Computed values

Si-terminated PtSi(011) bearing a SiCl adlayer (axes b < a < c) (surface cell area 1.58 nm²) was studied in r2SCAN+rVV10//rev-vdW-DF2 (remark: not checked against measurements; the surface itself rearranges), where its adsorbate formation energy, averaged over all adsorbates at 7.6/nm², with respect to SiH4(g), HCl(g) and H2(g) equals -1.34 eV.

Within PBE0-D3(BJ)//ωB97X-D3(BJ), the dissociative (e,2e) reaction of gas-phase RuO2 leading to neutral RuO and the O⁺ ion (remark: not checked against measurements) is found to have a 0 K thermochemical limit for the reaction of 18.79 eV.

adsorbed HI on Mo(110) with preadsorbed Br at 6.2 atoms/nm² (surface cell area 1.12 nm²) was studied in optB88-vdW//rev-vdW-DF2 (remark: the same calculation in rev-vdW-DF2 missed its lab check on clean surfaces; an adsorbed state may be short-lived), where its shift in adsorption energy vs. the clean surface (positive if weaker) equals 0.26 eV.

Within HSE06, the In–vacancy pair (In_Si–V_Si) in diamond cubic Si (lowest formation energy configuration for each q) (remark: the spin is unsure) is found to have a relaxation volume of the defect with charge -1, electron chemical potential at the VBM of -11.9 Å³, a ΔV_rel (q = -1, E_F = E_C) of -9.0 Å³, a strain derivative of the defect formation energy, dE_f/dε, for biaxial tension in the (001) plane, q = -1, E_F at the VBM of 91 meV/%, a strain derivative of the defect formation energy for uniaxial stress along [110] (tensile strain positive), charge state -1, E_F at the VBM, minimum over defect orientations of -19 meV/% and a strain coefficient of the formation energy (tension positive) for uniaxial loading along [110] with free lateral relaxation, most positive over orientations, charge -1, Fermi level at E_V of 104 meV/%.

Within r²SCAN, Pca2₁ ZrO2 with 6.25% Ce on the cation sites ((001)-oriented film at -2% epitaxial strain, biaxial, one Zr30Ce2O64 special quasirandom structure, uniform switching through the Pbcm phase, oxygen ions passing through the cation planes) (remark: not checked against measurements) is found to have a polarisation switching barrier of 123.9 meV per formula unit, an energy of the switched state relative to the initial state, with the dopant sites unchanged of -0.1 meV per formula unit and a ½ΔP on switching, c-axis component of 67.6 μC cm⁻².

Within HSE06 on r2SCAN geometries, an O atom (bonded to 1 In, 1 Ga and 1 Zn; 2.59 Å from the defect) at interstitial H (charge -1; as a hydroxyl; nearest metals Ga at 2.4 Å, In at 2.5 Å, Zn at 2.6 Å, In at 2.6 Å and Ga at 3.5 Å) in amorphous InGaZnO4 (cooled at 3 K/ps) (remark: such values missed their lab check; a learned potential made the glass; metals trap two of the electrons, and in HSE06 such forms are almost never as stable as charge +1; includes a lasting rearrangement of the glass) is found to have a ¹⁷O quadrupole coupling C_Q (eQV_zz/h) of 5.70 MHz.

Within r²SCAN, an O atom (bonded to 1 In, 1 Ga and 2 Zn; 2.59 Å from the defect) at an O vacancy holding one H (charge -1; as H on metal; the missing O was bonded to 1 In, 2 Ga and 1 Zn; nearest metals Ga at 1.7 Å, Ga at 1.7 Å, Zn at 1.9 Å, In at 2.6 Å and Ga at 3.2 Å) in amorphous In-Ga-Zn oxide (In:Ga:Zn = 1:3:6) (remark: not checked against measurements; a learned potential made the glass; metals trap two of the electrons, and in HSE06 such forms are almost never as stable as charge +1; without the cell's charged background, about 0.2 eV higher per unit of positive charge; with the core hole its sign may differ) is found to have a ΔE_B(O 1s, initial state) with respect to the pristine-film O average of -0.38 eV and a change in the atom's initial-state O 1s binding energy on introducing the defect of -0.24 eV.

CHCC(ads) → CCC(ads) + H(ads) on the Ru(10-15) surface was studied in harmonic transition-state theory on r2SCAN+rVV10//rev-vdW-DF2 (remark: the same calculation in rev-vdW-DF2 missed its lab check on barriers), where its log₁₀ of the forward rate constant k_f (s⁻¹) at 200 °C equals 1.6, its log₁₀ of the forward rate constant k_f (s⁻¹) at 300 °C equals 3.7, its log₁₀ of the forward rate constant k_f (s⁻¹) at 400 °C equals 5.1 and its log10 of the reverse rate constant in s⁻¹ at 300 °C, per site at unit coverages equals 5.3.

Within r²SCAN, F_i at the Σ3 (111)[1-10] STGB in CsCl-type RhAl (one impurity atom per 0.61 nm²) (remark: not checked against measurements; the fracture surfaces are metastable) is found to have a Rice-Wang change in cleavage work per impurity atom (negative when embrittling), impurity at its minimum-energy site on either cleaved surface of -3.06 eV, a change in work of separation per unit area (solute at its most stable site on either fracture surface) of -0.80 J m-2 and a surface binding energy of the solute with respect to an interstitial site in bulk RhAl, most stable site on either fracture surface, negative for binding of -5.17 eV.

a freestanding anatase (I41/amd) TiO2 (112) slab with 6 cation layers (bare slab, in-plane cell relaxed, areas from the unrelaxed cell) was studied in one-shot HSE06 on r2SCAN+rVV10 orbitals and geometries (remark: not checked against measurements), where its surface energy γ (mean of both faces) equals 0.85 J m-2.

Within transition-state theory on ωB97M-V//r2SCAN+rVV10, the reaction [C4H12NSi]* + Ru(dmbd)(CO)3 → [C4H12NSi]Ru(dmbd)(CO)2* + CO (Ru(dmbd)(CO)3 = tricarbonyl(2,3-dimethylbutadiene)ruthenium) at a full inhibitor layer of bis(dimethylamino)dimethylsilane (bound by SiMe2(NMe2)2 + H* → SiC4H12N* + C2H7N; 2.1 per nm²), less one molecule per cell, on amorphous SiO2 with 4.1 OH per 100 Å² of surface (A = 1.45 nm², P = 10 Pa) (remark: not checked against measurements; a higher saddle may lie on the way; an unconfirmed saddle; one patch of a glass that a learned potential made; the reference layer relaxed to a lower form; the slab has a lower form; with estimated vibrations) is found to have an Arrhenius activation energy E_a with the adsorbed state as initial state, T = 250 °C of 2.00 eV, a log10 of the first-order rate constant for reaction of the adsorbed species, in s⁻¹, at 250 °C of -8.2, a log10(k_−1/s⁻¹) for the reverse step at 250 °C of 5.7 and a log10 of the reactive sticking coefficient at 250 °C of -20.4.

Within scalar-relativistic CCSD(T), an isolated neutral Ge–Au atom pair (energy: CM frame, scattering: classical, potential: repulsive part, state: lowest found) (remark: not checked against measurements) is found to have a transport cross section at 100 eV of 4.75 Å² and a transport cross section at 300 eV of 3.13 Å².

Within optB88-vdW//rev-vdW-DF2, the reaction Ir(chd)* + O* → Ir(cyclo[CH2CHCHCHCHCH])* + OH* on Ir(111) (chd: 1,3-cyclohexadiene) (remark: this method puts whole depositions too far uphill) is found to have a reaction energy with each species adsorbed separately of 0.21 eV.

Within r2SCAN+rVV10, a surface Hf atom (bonded to 6 O, and to N of the adsorbate; 1.5 Å below the adsorbate-free surface's top heavy atom) beside intact adsorbed NEt3 on hydroxylated monoclinic HfO2(-111), with 2.3 terminal OH and 2.3 bridging OH per nm² (coverage 0.76 per nm²) is found to have a d_min(Hf–O) of 2.06 Å, a distance from Hf to its farthest bonded O neighbor of 2.20 Å and a r(Hf_surf–N_ads) of 2.62 Å.

the gas-phase dissociative electron attachment e⁻ + GaMe2(iPr) → GaMe(iPr) + CH3⁻ was studied in B2GP-PLYP-D3(BJ)//ωB97X-D3(BJ) (remark: not checked against measurements), where its 0 K thermochemical limit for the reaction equals 3.20 eV.

The ligand transfer F* + TiCl4 → Cl* + TiFCl3, which hands Cl to a top Al atom (originally bonded to 5 F) on α-AlF3(01-12) at its fivefold-coordinated site (1.92 nm² surface cell) was studied in rev-vdW-DF2//r2SCAN+rVV10 (remark: r2SCAN+rVV10 missed its lab check on barriers; a higher saddle may lie on the way; a lower path may exist; the ligand ends on another atom; the saddle may be that of another motion), where its effective barrier including desorption, defined as the largest rise from any state to a later state equals 1.37 eV.